Calculated properties

Q: What does HSE06 give for the (11$\bar{2}$0) surface of rhombohedral PbSnPo$_{2}$ [R$\bar{3}$m, rhombohedral] (4.6 Å film)?
A: The calculated energy band gap is 0.98 eV.

Q: What does HSE06 give for tetragonal zirconium germanate (ZrGeO$_{4}$) [I4$_{1}$/amd, tetragonal]?
A: The calculated energy band gap is 6.36 eV.